orthorhombic (Pca2_1) Hf$_{0.5}$Zr$_{0.5}$O$_{2}$(001) ferroelectric capacitor with W(110) electrodes at zero bias, 8 cation planes thick, ordered alloy, bcc W strained to fit the film, abrupt single-domain model, polarization counted from cubic fluorite, with Mg in place of all the outermost cations and 1 O removed for each outermost cation at its top interface, at the top electrode
functional: PBEsol on r²SCAN+rVV10 geometries
remark: the same calculation in r2SCAN+rVV10 missed its lab check; includes any change in the interface's bonding
n-type Schottky barrier for P away from the electrode relative to P toward it: 0.31 eV